PBEsol run on YZnCuSi2 [I-4m2] finished: E_f = -0.53 eV per atom
r²SCAN run on LaNiCuSi2 [I-4m2, #119] finished: E_f = -0.69 eV per atom
LDA run on Ni3Ga2Ge [P-3m1, #164] finished: E_f = -0.29 eV per atom
PET-MAD-S 1.6 (machine-learned potential) run on PdPt3Ge4 [Pm] finished: E_f = -0.46 eV per atom
r²SCAN run on Mg2PbSiP4 [I-4, #82] finished: E_f = -0.37 eV per atom
HSE06 run on CuVO3 [Cmcm, #63] finished: E_f = -1.77 eV per atom
HSE06 run on InGa2B2P5 [R3m] finished: E_f = -0.11 eV per atom
RPA@r2SCAN run on AlNbO4 [F-43m, #216] finished: E_f = -2.88 eV per atom
r2SCAN+rVV10 run on Ti2TaAl5 [Pmm2, #25] finished: E_f = -0.40 eV per atom
r2SCAN+SOC run on TaMoCN [Pmm2, #25] finished: E_f = -0.76 eV per atom
PET-MAD-S 1.6 (machine-learned potential) run on BaSr [P63/mmc, #194] finished: E_f = 0.02 eV per atom
PET-MAD-S 1.6 (machine-learned potential) run on BaCuP [P63/mmc, #194] finished: E_f = -0.91 eV per atom
r²SCAN run on rhombohedral BiAlO3 finished: E_f = -2.32 eV per atom
r2SCAN+rVV10 run on Ti2Bi [I4/mmm] (remark: doubtful: it includes the strain energy of another functional's geometry) finished: E_f = -0.22 eV per atom
PET-OMat-S+D3(BJ) (machine-learned potential) run on RbAgSe [P63/mmc, #194] finished: E_f = -0.66 eV per atom
r²SCAN run on SrCa2Se3 [P-3m1, #164] finished: E_f = -2.33 eV per atom
r²SCAN run on Heusler LuAu2In finished: E_f = -0.73 eV per atom
r2SCAN+D3(BJ) run on Ti2CuAl3 [R-3m] finished: E_f = -0.45 eV per atom
r²SCAN run on Y2ZrO5 [Cmcm, #63] finished: E_f = -3.73 eV per atom
PET-MAD-S 1.6 (machine-learned potential) run on ScAlN2 [C2/m, #12] finished: E_f = -1.75 eV per atom
LDA run on Ga5Al2SbAs6 [R3m, #160] (remark: doubtful: it includes the strain energy of another functional's geometry) finished: E_f = -0.31 eV per atom
PET-MAD-S 1.6 (machine-learned potential) run on KYPo2 [P63/mmc, #194] finished: E_f = -1.40 eV per atom
r²SCAN run on LaNbS4 [C2/c, #15] finished: E_f = -1.64 eV per atom
PBEsol run on LaNiIn3 [I-4m2, #119] finished: E_f = -0.26 eV per atom